First-principles data

formula  space group  system  functional  CBM depth below vacuum [eV]
ordered Hf0.25Zr0.5Ti0.25S2  -  freestanding sheet  r2SCAN+D3(BJ)  5.61
MgSe2(010) surface  No. 12  t_film = 8.9 Å  HSE06  4.59